Simulation summary

compound & symmetry & system & functional & remark & result \\
\hline
Cd(C$_{10}$H$_{12}$N$_{2}$O$_{8}$)(H$_{2}$O)²⁻ ion in water solution & - & pentagonal bipyramidal, singlet, ligand bound by 2 amine N and 4 carboxyl O; ligand, in any protonation state: ethylenediaminetetraacetate & ωB97M-V/SMD//B3LYP-D4 with 12 explicit outer waters & - & total intrinsic atomic orbital charge on the outer waters -0.65 e \\
amorphous multicomponent oxide with In, Ga and Zn cations in a mole ratio of 1:1:4 & - & Ga atom (bonded to 4 O; 3.04 Å from the defect) at an O vacancy holding one H (charge +1; as H on metal; the missing O was bonded to 2 In and 2 Zn; nearest metals In at 1.9 Å, Zn at 2.0 Å, Zn at 2.2 Å, In at 3.0 Å and Ga at 3.0 Å) & r²SCAN & such values missed their lab check; a learned potential made the glass & quadrupole coupling C_Q of ⁷¹Ga 16.3 MHz; field-gradient asymmetry η 0.37 \\
lithium fluoride & Fm$\bar{3}$m & tensile axis ∥ [111], all other σ$_{ij}$ = 0 & r²SCAN & - & transverse strain (along [1-10], at 1% tensile strain) -0.2 %; transverse strain (along [1-10], at 2.5% tensile strain) -0.4 %; transverse strain (along [1-10], at 5% tensile strain) -0.7 %; transverse strain (along [1-10], at 7.5% tensile strain) -0.9 %; transverse strain (along [1-10], at 10% tensile strain) -1.0 %; transverse strain (along [1-10], at 12.5% tensile strain) -1.0 % \\
amorphous In-Ga oxide (In:Ga = 1:1) & - & O atom (of those within 4 Å) whose 1s level changes most at an O vacancy (charge +2) & r2SCAN ΔSCF & not checked against measurements; a learned potential made the glass; without the cell's charged background, about 0.2 eV higher per unit of positive charge; some sites aren't minima in HSE06; some sites include a lasting rearrangement of the glass & core-level O 1s binding-energy shift (relative to its element's mean in the defect-free film, mean over the 9 sites where it's bonded to 3 In and 1 Ga) 0.39 eV; core-level O 1s binding-energy shift (relative to its element's mean in the defect-free film, mean over the 3 sites where it's bonded to 4 In) 0.18 eV; core-level O 1s binding-energy shift (relative to its element's mean in the defect-free film, mean over the 9 sites where it's bonded to 1 In and 2 Ga) 0.32 eV \\
interstitial H in amorphous Ga-Sn-Zn-O with an Ga:Sn:Zn atomic ratio of 1:2:4 & - & mean over sites, Fermi level at the conduction band minimum, against ½H$_{2}$ & HSE06 (relaxed in HSE06) & a learned potential made the glass; not checked against measurements & formation energy (charge +1) -0.72 eV; formation energy (charge -1) -0.08 eV; formation energy (charge -1, counting only the hydride at -1) 0.97 eV \\
pentatitanium trisilicide & P6$_{3}$/mcm & Ge diffusing by the vacancy mechanism, Ge substituting for Ti together with an Ti vacancy as the initial state, whose lowest-energy solute-vacancy complex places Ge on an Si site & PBEsol on r2SCAN geometries & the same calculation in r2SCAN missed its lab check; an upper bound & activation energy of diffusion at a fixed vacancy concentration 2.12 eV \\
gas-phase addition of GeH$_{4}$ to WO$_{2}$Cl$_{2}$ to form W(GeH$_{3}$O)(OH)Cl$_{2}$ & - & - & ωB97M-V//ωB97X-D3(BJ) & - & Eckart tunneling factor at the highest transition state (100 °C, singlet path) 1.3; Eckart tunneling factor at the highest transition state (200 °C, singlet path) 1.2; Eckart tunneling factor at the highest transition state (300 °C, singlet path) 1.1; Eckart tunneling factor at the highest transition state (400 °C, singlet path) 1.1 \\
an O vacancy near the interface of HfO2 on Ge(001) & - & 1.2 Å into the amorphous HfO2 from interface 1, the upper (001) face of Ge against HfO2, at a site bonded to 1 Ge + 1 Hf & HSE & one site in one model; one charge is only metastable; includes a wider rearrangement of the stack; the defect moves or rebonds away from this site; not converged with the cell's size; a lower structure may be missing; this method missed its lab check & transition level above valence band of amorphous HfO2 (+2/0) 3.54 eV; transition level below conduction band of amorphous HfO2 (+2/0) 2.02 eV \\